Simulation summary

Formula; Space group; Theory; Result
AlZrFe2; Fm-3m; DFT-r2SCAN; computed band gap 0.00 eV
PaCeBa2O6; Fm-3m; DFT-r2SCAN; "per-atom electron population of the occupied Pa(6d) states 1.7; occupied Pa 6d band centre relative to the VBM -6.49 eV; per-atom electron population of the occupied Pa(5f) states 1.6; occupied Pa 5f band centre relative to the VBM -5.20 eV; per-atom electron population of the occupied O(2p) states 4.8; occupied O 2p band centre relative to the VBM -5.42 eV"